Simulation summary

Task: estimate the r²SCAN+rVV10 result for LiInSe₂ (lithium selenoindate) (Pmc2₁).
Answer: volume 25.8 Å³ per atom

Q: What does r²SCAN+rVV10 give for Pt₂O₂(SeO₃) (Cmc2₁)?
A: The volume is 14.7 Å³ per atom.

Q: What does r2SCAN give for CuNbO4 (P21/m)?
A: The volume is 11.9 Å³ per atom.

Q: What does r²SCAN+rVV10 give for SnMo₃SiN₅ (P6̄2m)?
A: The volume is 11.4 Å³ per atom.

Task: estimate the r2SCAN result for Ca₅Cr₃O₁₃ (calcium chromium oxide) (P6₃/m).
Answer: volume 13.4 Å³ per atom

Task: estimate the r2SCAN result for Ba₃BiSnO₄ (barium bismuth tin oxide) (P1).
Answer: volume 25.3 Å³ per atom

Task: estimate the r²SCAN+U+rVV10 result for CrMoF7 (Cmcm).
Answer: volume 14.5 Å³ per atom

Task: estimate the HSEsol result for NaBaAs (P63/mmc).
Answer: volume 29.3 Å³ per atom